{"compound": "tetragonal Cu2YGeP", "space_group": "No. 107", "system": "on the lattice of YRu2GeP", "method": "hybrid DFT (HSE06)", "remark": "doubtful", "electronic density of states near the Fermi level (within about 0.2 eV) [states/eV per atom]": 0.211}
{"compound": "PdNi2InSb", "space_group": "P3m1", "system": "+1% biaxial strain in the (0001) plane", "method": "DFT (r2SCAN)", "electronic density of states near the Fermi level (within about 0.2 eV) [states/eV per atom]": 0.519, "elastic strain energy [meV atom⁻¹]": 2.876, "average in-plane normal stress (+ tensile, − compressive) [GPa]": 2.782}
{"compound": "orthorhombic Zr3SiP", "space_group": "No. 63", "method": "HSEsol", "electronic density of states near the Fermi level (within about 0.2 eV) [states/eV per atom]": 0.490}
{"compound": "rhombohedral Nb4HfC5", "space_group": "No. 166", "method": "hybrid DFT (HSE06)", "electronic density of states near the Fermi level (within about 0.2 eV) [states/eV per atom]": 0.195}
{"compound": "monoclinic RuSe4", "space_group": "No. 12", "method": "rev-vdW-DF2", "electronic density of states near the Fermi level (within about 0.2 eV) [states/eV per atom]": 0.317}
{"compound": "monoclinic Sn2NbSe2S4", "space_group": "No. 12", "method": "r²SCAN+D3(BJ)-ATM", "electronic density of states near the Fermi level (within about 0.2 eV) [states/eV per atom]": 0.229}
{"compound": "TaVSi2As2", "space_group": "P4mm", "system": "+1.2% biaxial strain in the (110) plane", "method": "DFT (r2SCAN)", "electronic density of states near the Fermi level (within about 0.2 eV) [states/eV per atom]": 0.230, "elastic strain energy [meV atom⁻¹]": 5.199, "average in-plane normal stress (+ tensile, − compressive) [GPa]": 4.475}
{"compound": "BaBi2Se6", "space_group": "P-31m", "method": "DFT (LDA)", "remark": "doubtful", "electronic density of states near the Fermi level (within about 0.2 eV) [states/eV per atom]": 0.367}
{"compound": "LaRuAuGa2", "space_group": "P4/nmm", "method": "DFT (PBEsol)", "electronic density of states near the Fermi level (within about 0.2 eV) [states/eV per atom]": 0.735}
{"compound": "MnAu3Ga", "space_group": "P21/m", "method": "HISS", "electronic density of states near the Fermi level (within about 0.2 eV) [states/eV per atom]": 0.215, "degree of spin polarisation around E_F [%]": -5.63, "largest atomic spin magnetic moment [μB]": 4.554}
{"compound": "tetragonal Ca3Sr2Ba", "space_group": "No. 123", "system": "-2% biaxial strain in the (100) plane", "method": "DFT (PBEsol)", "electronic density of states near the Fermi level (within about 0.2 eV) [states/eV per atom]": 1.426, "elastic strain energy [meV atom⁻¹]": -0.033, "average in-plane normal stress (+ tensile, − compressive) [GPa]": -0.045}
{"compound": "tetragonal Cu8Ge", "space_group": "No. 139", "method": "MS1", "electronic density of states near the Fermi level (within about 0.2 eV) [states/eV per atom]": 0.286}
{"compound": "cubic ZnPdZrMg", "space_group": "No. 216", "method": "M06-SX", "electronic density of states near the Fermi level (within about 0.2 eV) [states/eV per atom]": 0.329, "mean magnitude of the group velocity on the Fermi surface [10⁵ m/s]": 6.035}
{"compound": "B2 stannous telluride", "system": "at 2 GPa", "method": "v2-sregTM", "electronic density of states near the Fermi level (within about 0.2 eV) [states/eV per atom]": 0.676, "mean magnitude of the group velocity on the Fermi surface [10⁵ m/s]": 7.816}
{"compound": "tetragonal Ga5CoU", "space_group": "No. 123", "system": "+1% uniaxial strain along [001]", "method": "r²SCAN+SOC", "electronic density of states near the Fermi level (within about 0.2 eV) [states/eV per atom]": 0.682, "elastic strain energy [meV atom⁻¹]": 0.935, "σ (uniaxial, tension positive) [GPa]": 1.746}
{"compound": "orthorhombic SnInHf", "space_group": "No. 63", "method": "vdW-DF2", "electronic density of states near the Fermi level (within about 0.2 eV) [states/eV per atom]": 0.493}
{"compound": "monoclinic Ca2N2Br", "space_group": "No. 15", "system": "-0.5% biaxial strain in the (010) plane", "method": "DFT (r2SCAN)", "remark": "doubtful: the average over energy may be far from the value at the Fermi level itself, and can even change the other way", "electronic density of states near the Fermi level (within about 0.2 eV) [states/eV per atom]": 0.343}
{"compound": "hexagonal Mn3N", "space_group": "No. 182", "system": "+1.6% biaxial strain in the (10-10) plane", "method": "DFT (LDA)", "electronic density of states near the Fermi level (within about 0.2 eV) [states/eV per atom]": 1.080, "degree of spin polarisation around E_F [%]": 1.66, "largest atomic spin magnetic moment [μB]": 2.551}
{"compound": "cubic SnAu4Sc", "space_group": "No. 216", "method": "DFT (r2SCAN)", "electronic density of states near the Fermi level (within about 0.2 eV) [states/eV per atom]": 0.516}
{"compound": "Ag2CuAu2", "space_group": "I4mm", "system": "on the lattice of Ag2CuIn2", "method": "vdW-DF3-opt1", "electronic density of states near the Fermi level (within about 0.2 eV) [states/eV per atom]": 0.326}
{"compound": "rhombohedral Sn2Pt4MgSr", "space_group": "No. 166", "system": "+1.5% uniaxial strain along [0001]", "method": "v2-sregTM", "electronic density of states near the Fermi level (within about 0.2 eV) [states/eV per atom]": 0.356}
{"compound": "tetragonal CoPd2Re", "space_group": "No. 139", "method": "hybrid DFT (HSE06)", "electronic density of states near the Fermi level (within about 0.2 eV) [states/eV per atom]": 0.561, "mean magnitude of the group velocity on the Fermi surface [10⁵ m/s]": 5.091}
{"compound": "trigonal HfTa2S2Se4", "space_group": "No. 156", "system": "at 4 GPa", "method": "DFT (LDA)", "electronic density of states near the Fermi level (within about 0.2 eV) [states/eV per atom]": 0.590}
{"compound": "Sn2GePb", "space_group": "P-6m2", "system": "-0.8% biaxial strain in the (10-10) plane", "method": "DFT (r2SCAN)", "electronic density of states near the Fermi level (within about 0.2 eV) [states/eV per atom]": 0.139, "elastic strain energy [meV atom⁻¹]": 1.224, "average in-plane normal stress (+ tensile, − compressive) [GPa]": -0.674}
{"compound": "tetragonal GaIr3La2Si4", "space_group": "No. 115", "system": "at 1.5 GPa", "method": "SCAN", "electronic density of states near the Fermi level (within about 0.2 eV) [states/eV per atom]": 0.598}
{"compound": "hexagonal Ga2Y", "space_group": "No. 191", "method": "PBEsol+SOC", "electronic density of states near the Fermi level (within about 0.2 eV) [states/eV per atom]": 0.416, "mean magnitude of the group velocity on the Fermi surface [10⁵ m/s]": 6.364}
{"compound": "ScNiGa", "space_group": "P-62m", "method": "DFT (PBEsol)", "electronic density of states near the Fermi level (within about 0.2 eV) [states/eV per atom]": 0.737}
{"compound": "orthorhombic Pd3Co3Fe", "space_group": "No. 44", "method": "DFT (r2SCAN)", "remark": "doubtful: it relaxed to a cell whose proportions differ from the given one's by over 8%", "electronic density of states near the Fermi level (within about 0.2 eV) [states/eV per atom]": 0.704, "degree of spin polarisation around E_F [%]": -64.69, "largest atomic spin magnetic moment [μB]": 3.185}
{"compound": "orthorhombic Al3Zr2", "space_group": "No. 43", "system": "-3% biaxial strain in the (001) plane, other dimensions held", "method": "DFT (r2SCAN)", "electronic density of states near the Fermi level (within about 0.2 eV) [states/eV per atom]": 0.489, "elastic strain energy [meV atom⁻¹]": 31.89, "average in-plane normal stress (+ tensile, − compressive) [GPa]": -9.819}
{"compound": "tetragonal BiRu2BaP", "space_group": "No. 107", "method": "rSCAN", "electronic density of states near the Fermi level (within about 0.2 eV) [states/eV per atom]": 0.449}
{"compound": "hexagonal SnTi2", "space_group": "No. 194", "system": "-1.5% uniaxial strain along [11-20]", "method": "rMS-RPBEl", "electronic density of states near the Fermi level (within about 0.2 eV) [states/eV per atom]": 0.534}
{"compound": "monoclinic Ag3Cl5", "space_group": "No. 12", "system": "+1% uniaxial strain along [010]", "method": "vdW-DF2", "electronic density of states near the Fermi level (within about 0.2 eV) [states/eV per atom]": 0.391, "elastic strain energy [meV atom⁻¹]": -0.082, "σ (uniaxial, tension positive) [GPa]": 0.227}